Simulation summary

Calculations on γ-MnSe with r2SCAN (remark: not the ground state; doubtful) yield an average electron effective mass of 0.11 m_e.
With rVV10, we obtain for 1T-PtS2 (remark: doubtful: the gap is so narrow that the bands may be inverted) an average electron effective mass of 0.26 m_e.
When Si3N4 (amorphous) is measured, the electron mass is 0.5 m_e (film, approximate value). Calculations on γ-Si3N4 (uniaxial [110] strain of -1.6%) with GFN1-xTB (tight binding) yield an average electron effective mass of 1.03 m_e.
Calculations on C10H4Cl2N4Se4 (P2_1/c, no. 14) (using the C10H4Cl2N4S4 cell parameters) with HSE06+D3 yield an average electron effective mass of 0.78 m_e.
With SCAN+rVV10, we obtain for ordered Mo0.75W0.25Se3 (Cm, no. 8) (remark: doubtful: the gap is so narrow that the bands may be inverted) an average electron effective mass of 0.97 m_e.
With LDA, we obtain for C5 Fe1 O5 (C2/c, no. 15) an average electron effective mass of 5.03 m_e.
With PBEsol+D3, we obtain for C10H10I4N2Zn (P2_1/c, no. 14) (remark: doubtful) an average electron effective mass of 5.80 m_e.
Calculations on C5H6N2O4 (P-1, no. 2) (under 1.5 GPa) with rVV10 (remark: doubtful) yield an average electron effective mass of 2.77 m_e.
Calculations on Cd1 F6 Hf1 (R-3, no. 148) with vdW-DF-cx yield an average electron effective mass of 0.57 m_e.
With HSE06, we obtain for Au2SnS2Se (Cmc21) (remark: doubtful) an average electron effective mass of 0.42 m_e.
Calculations on C7H3ClN2O2 (P-1) (at 3 GPa) with LDA (remark: doubtful) yield an average electron effective mass of 5.38 m_e.
Calculations on Ag1 Au1 O2 Sn1 (C2/c, no. 15) with r2SCAN yield an average electron effective mass of 0.45 m_e.
Calculations on CdPb2Br6 (R-3m) with r2SCAN+rVV10 yield an average electron effective mass of 0.40 m_e.
Calculations on H4 O2 S1 Se1 Si2 (Pc, no. 7) (under 2 GPa) with r2SCAN+D3(BJ) (remark: doubtful) yield an average electron effective mass of 1.96 m_e.
Calculations on Cu2 Na1 Se4 V1 (P-42m, no. 111) with PBEsol (remark: doubtful) yield an average electron effective mass of 2.47 m_e.
Calculations on Ag6 Cs1 Rb1 Te4 (C2/m, no. 12) (uniaxial [001] strain of +1.6%) with r2SCAN yield an average electron effective mass of 0.71 m_e.
With HSE06+D3(BJ), we obtain for C4H4TlI3N2 (P-1, no. 2) (remark: doubtful) an average electron effective mass of 1.95 m_e.
With HSE06, we obtain for Ga1 Se2 Te2 Tl1 Zn1 (C2, no. 5) an average electron effective mass of 0.19 m_e.
Calculations on Bi2 In1 O6 Y1 (Pc, no. 7) (+2.4% isotropic strain within the (001) plane) with PBEsol yield an average electron effective mass of 0.68 m_e.
With r2SCAN, we obtain for P6 Pd1 Sr1 (C2/m, no. 12) (remark: doubtful: the gap is so narrow that the bands may be inverted) an average electron effective mass of 0.20 m_e.
With PBEsol, we obtain for Al4 As3 In3 P4 (R3m, no. 160) an average electron effective mass of 0.35 m_e.
With SCC-DFTB+LJ (tight binding), we obtain for C24H28N2O4 (C2/c) (at 3 GPa) an average electron effective mass of 3.18 m_e.
Calculations on Cd1 Mg4 S6 Sn1 (P2/m, no. 10) (using the Mg4CdZnS6 cell parameters) with HSE06 yield an average electron effective mass of 0.31 m_e.
Experiment gives SiO2 (amorphous) an electron mass of 0.5 m_e (film, tunnelling effective mass, thermally grown thin oxide, Fowler-Nordheim tunnelling). With SCAN+rVV10, we obtain for beta-cristobalite SiO2 (I-42d, no. 122) (-1.2% isotropic strain within the (100) plane) an average electron effective mass of 0.53 m_e.
With HISS, we obtain for C20H16 (P-1) (at 4.5 GPa) (remark: doubtful) an average electron effective mass of 2.82 m_e.
With r2SCAN, we obtain for Hg2 S5 Se2 Zn5 (R3m, no. 160) (+0.8% isotropic strain within the (0001) plane) an average electron effective mass of 0.13 m_e.
Calculations on C3H6N10O3 (P1, no. 1) (under 6 GPa) with HSE06+D3(BJ) (remark: doubtful) yield an average electron effective mass of 4.25 m_e.
With GFN1-xTB (tight binding), we obtain for C4 Si1 (R3m, no. 160) (uniaxial [0001] strain of -2.4%) an average electron effective mass of 0.73 m_e.
Calculations on Li2 O6 Si1 W1 (R3, no. 146) with LDA yield an average electron effective mass of 1.34 m_e.
Calculations on Ca6 P5 Sb1 (P31m, no. 157) with GAM yield an average electron effective mass of 0.35 m_e.
With rev-vdW-DF2, we obtain for Pd1 Pt5 S12 (C2/m, no. 12) (uniaxial [100] strain of -0.8%) an average electron effective mass of 0.29 m_e.
With PBEsol, we obtain for ordered Mg0.5Zn0.5S (P3m1, no. 156) an average electron effective mass of 0.20 m_e.